Calculated properties

* AuTa4C2As (space group No. 187), +1.6% biaxial strain in the (0001) plane, other dimensions held: PET-MAD-S 1.6 (machine-learned potential) energy relative to the unstrained cell 9.696 meV/atom, mean in-plane stress, positive in tension 6.589 GPa